Calculated properties

compound; symmetry; method; result
AlNScZr2; #123; DFT (r2SCAN); "permittivity at 633 nm (ε1) 14; permittivity at 633 nm (ε2) 16"
C30H28S2; #2; hybrid DFT (HSE06); calculated band gap 3.45 eV
O7SbY3; #2; DFT (r2SCAN); electron effective mass 0.67 m_e
PSe2Sn6Te3; #12; r2SCAN+rVV10; "permittivity at 633 nm (ε1) -13; permittivity at 633 nm (ε2) 53"
RhSnZr; #190; DFT (r2SCAN); "states at the Fermi level per eV per atom of its element (Zr 4d) 0.59; states at the Fermi level per eV per atom of its element (Rh 4d) 0.29; states at the Fermi level per eV per atom of its element (Sn 5s) 0.021; states at the Fermi level per eV per atom of its element (Sn 5p) 0.17"
NiPdY2; #11; DFT (r2SCAN); states at the Fermi level 0.70 per eV per atom
FeRhTi2; #225; DFT (r2SCAN); "interband ε2 (0.5 eV) 41; interband ε2 (0.75 eV) 29; interband ε2 (1 eV) 25; interband ε2 (1.25 eV) 35; interband ε2 (1.5 eV) 27; interband ε2 (2 eV) 26"
MgIn3; P4/mmm; DFT (r2SCAN); "mean Bader basin volume (Mg) 8.5 Å³; mean Bader basin volume (In) 29.9 Å³"